formula	symmetry	case	method	remark	result
tetragonal Nb2Pd intermetallic	I4/mcm, tetragonal	with the lattice vectors of Nb2Ni	PBEsol	-	min. optical phonon freq. at Γ (imag. as negative) 82.73 1/cm
tetragonal gallium aluminum nitride GaAlN2	P4/mmm, tetragonal	-	r2SCAN	-	min. optical phonon freq. at Γ (imag. as negative) 237.9 1/cm; lattice thermal conductivity at 300 K, averaged over x, y and z 27.82 W/(m·K); in-plane (⊥ c) lattice thermal conductivity at 300 K 28.91 W/(m·K); c-axis κ_lat at 300 K 25.64 W/(m·K); average lattice thermal conductivity of the isotopically pure crystal at 300 K 28.03 W/(m·K)
rhombohedral Nb3 S5 Se1	R3, rhombohedral	-	GFN1-xTB (tight binding)	doubtful: it relaxed to a cell whose proportions differ from the given one's by over 8%	min. optical phonon freq. at Γ (imag. as negative) 35.06 1/cm
orthorhombic potassium thallium chloride K2TlCl3	Immm, orthorhombic	+0.5% isotropic strain within the (100) plane	SevenNet-0 (machine-learned potential)	-	min. optical phonon freq. at Γ (imag. as negative) 32.95 1/cm
monoclinic Be2 Mg1 S2 Se1	Cc, monoclinic	+2.4% uniaxial strain parallel to [001]	HSE06	-	min. optical phonon freq. at Γ (imag. as negative) 95.76 1/cm
monoclinic Cd2 Se1 Te3 Zn2	Cm, monoclinic	with the lattice vectors of Mg2Zn2SeTe3	PBEsol	-	min. optical phonon freq. at Γ (imag. as negative) 29.43 1/cm
cubic Cr2Ir intermetallic	Fd-3m, cubic	-	r2SCAN	-	min. optical phonon freq. at Γ (imag. as negative) 84.87 1/cm
orthorhombic YPtAg intermetallic	Cmcm, orthorhombic	-	PBEsol	-	min. optical phonon freq. at Γ (imag. as negative) 71.12 1/cm; λ 0.213; mean free path l_e of conduction electrons at 300 K 13.20 nm